{"formula": "Sb substituting for Cu at the Σ5 (210)[001] symmetric tilt grain boundary in fcc Cu", "case": "one Sb atom per 0.14 nm² of boundary, pulled along its normal at 0 K with the lateral lattice held, 30-site bicrystal 3.6 Å across at its narrowest with boundaries 12 Å apart, strain counted from the clean bicrystal's length, tension positive", "xc": "DFT-PBEsol", "σ_n at ε = 0% [GPa]": -11.4, "σ_n at ε = 3% [GPa]": -4.0, "σ_n at ε = 6% [GPa]": 2.1, "σ_n at ε = 9% [GPa]": 6.8, "σ_n at ε = 12% [GPa]": 10.0, "σ_n at ε = 15% [GPa]": 12.4}
{"formula": "interstitial B segregant at a Σ9 symmetric tilt grain boundary in BCC W (boundary plane (114), tilt axis [1-10])", "case": "one B atom per 0.21 nm² of boundary, pulled along its normal at 0 K with the lateral lattice held, 34-site bicrystal 4.5 Å across at its narrowest with boundaries 13 Å apart, strain counted from the clean bicrystal's length, tension positive", "xc": "DFT-r2SCAN", "remark": "not fully relaxed", "σ_n at ε = 19.5% [GPa]": 31.1, "σ_n at ε = 21% [GPa]": 28.7}
{"formula": "interstitial H at the Σ5 (310)[001] symmetric tilt grain boundary in bcc Mo", "case": "one H atom per 0.31 nm² of boundary, pulled along its normal at 0 K with the lateral lattice held, 52-site bicrystal 5.2 Å across at its narrowest with boundaries 13 Å apart, strain counted from the clean bicrystal's length, tension positive", "xc": "RPBE", "remark": "not fully relaxed", "σ_n at ε = 12% [GPa]": 12.6}
{"formula": "substitutional Pb at the Σ5(210)[001] symmetric tilt grain boundary in fcc Al", "case": "one Pb atom per 0.18 nm² of boundary, pulled along its normal at 0 K with the lateral lattice held, 32-site bicrystal 4.0 Å across at its narrowest with boundaries 15 Å apart, strain counted from the clean bicrystal's length, tension positive", "xc": "DFT-PBEsol", "σ_n at ε = 18% [GPa]": 6.4}